Computed values

According to r²SCAN+rVV10, HF adsorbed on bare tetragonal SrTiO₃(001) with SrO termination (coverage 0.83 per nm², reacted: split into F (on Sr) and H (on O), 1 F-H bond opened) (remark: the real surface's reconstruction is left out) has a shortest bond length between an F atom of the adsorbate and an Sr atom of the surface of 2.47 Å, a shortest bond length between an H atom of the adsorbate and an O atom of the surface of 0.98 Å and a shortest hydrogen bond donated by surface O-H groups, H···F distance of 1.59 Å.